First-principles data

When TlNiCl$_{3}$ (thallium nickel chloride) [Pm$\bar{3}$m, No. 221] is calculated with HSE06+D3, the calculated smallest direct band-gap energy E$_{g}$,dir is 3.11 eV and the ρ is 5.49 g/cc.
We ran HSE06 on NaCuO (sodium copper oxide) [I4/mmm, No. 139] and found that its calculated smallest direct band-gap energy E$_{g}$,dir is 2.76 eV, its ρ is 3.71 g/cc and its decomposition energy (negative if stable) is -84 meV per atom.
When NaScAs2O7 [C2] is calculated with HSE06, the calculated smallest direct band-gap energy E$_{g}$,dir is 5.91 eV.
When Rb2AuRhI6 [P21/c] is calculated with HSE06, the calculated smallest direct band-gap energy E$_{g}$,dir is 0.91 eV.